{"compound": "(101)-oriented alpha-cristobalite SiO2 with a silanol number of 4.9 OH/nm2 (all single silanols)", "system": "reaction O-SiH(NMe2)(OH)* + H2O → O-SiH(OH)2* + HNMe2 (co-reactant's ligand exchange; following O-H* + SiH(NMe2)3 → O-SiH(NMe2)2* + HNMe2 and then O-SiH(NMe2)2* + H2O → O-SiH(NMe2)(OH)* + HNMe2; the grafted Si is bonded to one O of the surface), slab area 1.63 nm² per cell", "method": "rev-vdW-DF2//r2SCAN+rVV10", "remark": "not checked against measurements", "reactant adsorption energy (negative if bound) [eV]": -0.83, "reaction energy after byproduct desorption, relative to the separated reactants [eV]": 0.09, "net energy change from isolated reactants to isolated products at the most favorable site examined [eV]": -0.41}
{"compound": "β-Si3N4(0001) with NH2 and NH coverages of 6.0 and 6.0 nm⁻²", "system": "etch step (*N)SnF3 + HCl(g) → *NH + SnClF3(g) (HCl breaking the last Sn-N back bond; once the site has reacted with 2 HF; Sn in place of the reacting Si atom; the site also has a dative bond to *NH; the site also has a dative bond to *NH2), supercell cross-section 1.50 nm²", "method": "r2SCAN+rVV10", "remark": "not checked against measurements; a proton is already shared or passed in the adsorbed state", "reactant adsorption energy (negative if bound) [eV]": -1.07}
{"compound": "Ge(100)-(2×1), with one H on each dimer atom", "system": "etch step (*Ge)2(*GeH)Ge(OCH3) + HF(g) → (*Ge)2GeF(OCH3) + *GeH2 (HF breaking the Ge-Ge dimer bond), 1.28 nm² cell", "method": "HSE06-D3(BJ)//r2SCAN+rVV10", "remark": "not checked against measurements", "reactant adsorption energy (negative if bound) [eV]": -0.54, "reaction energy from separated reactants to product [eV]": -0.44}